{"formula": "La3CrAs5", "sg": "P63/mcm", "xc": "r²SCAN", "net spin moment [μB/atom]": 0.0}
{"formula": "LiHgOCl", "sg": "Pmma", "xc": "PBE", "net spin moment [μB/atom]": 0.0}
{"formula": "LuCoSi", "sg": "Pnma", "xc": "r²SCAN", "net spin moment [μB/atom]": 0.0}
{"formula": "Ni3TeO6", "sg": "R3", "xc": "r2SCANh", "net spin moment [μB/atom]": 0.0}
{"formula": "PtHfTe", "sg": "P4/nmm", "xc": "r²SCAN", "net spin moment [μB/atom]": 0.0}
{"formula": "Cs2LiRuI6", "sg": "P-3m1", "xc": "r2SCAN+rVV10", "remark": "the magnetic order is undecided", "net spin moment [μB/atom]": 0.1}
{"formula": "Rb2PdI2Br4", "sg": "I4/mmm", "xc": "PBE", "net spin moment [μB/atom]": 0.0}
{"formula": "Li4Fe3F12", "sg": "P312", "xc": "r2SCAN+U", "remark": "the magnetic order is undecided", "net spin moment [μB/atom]": 0.0}
{"formula": "SbTeI", "sg": "C2/m", "xc": "r2SCAN+D4", "net spin moment [μB/atom]": 0.0}
{"formula": "Li4CeTl3", "sg": "Im-3m", "xc": "PBE", "net spin moment [μB/atom]": 0.0}
{"formula": "Sc2HfFe6", "sg": "Imma", "xc": "r²SCAN", "net spin moment [μB/atom]": 1.1}
{"formula": "GdPt2Si2", "sg": "P4/nmm", "xc": "r²SCAN", "net spin moment [μB/atom]": 0.0}